Calculated properties

Compound  Space group  System  Functional  Remark  Result
cubic GaP  -  oxygen-oxygen pair (OP–OP), charge +2, atom: Ga with 2 O at 1.98 Å and 2 P at 2.43 Å, 2.0 Å from the defect  r²SCAN  -  Bader charge of Ga (ground state) 1.23 e; change in the Bader charge of Ga (from the perfect crystal) 0.43 e
clean (010) surface of β-Ga2O3  -  surface Ga atom (bonded to 5 O; 1.7 Å below the adsorbate-free surface's top heavy atom) beside reacted B2H6 (split into B2H5 (on O) and H (on Ga)), at a coverage of 0.73/nm²  r2SCAN on r2SCAN+rVV10 geometries  the surface is metastable, as it has a lower form; other products may be lower  Bader charge of Ga (ground state) 1.93 e; Bader charge of Ga (with the core hole, counting its charge) 2.31 e
zinc-blende GaAs  F-43m  gallium-hydrogen pair (Ga_As–H_i), charge -1, atom: Ga with 1 H at 1.67 Å and 4 Ga at 2.35 to 3.00 Å, part of the defect  r²SCAN  -  Bader charge of Ga (ground state) 0.12 e; change in the Bader charge of Ga (from the perfect crystal) -0.55 e
bare GaN (10-10) substrate  -  surface Ga atom (bonded to 4 N, and to Ga of the adsorbate; 1.1 Å below the adsorbate-free surface's top heavy atom) beside reacted GaMe3 (split into CH3Ga (on Ga and N) and 2 × CH3 (on Ga)), at a coverage of 1.01/nm²  r2SCAN on r2SCAN+rVV10 geometries  other products may be lower  Bader charge of Ga (ground state) 1.58 e; Bader charge of Ga (with the core hole, counting its charge) 1.90 e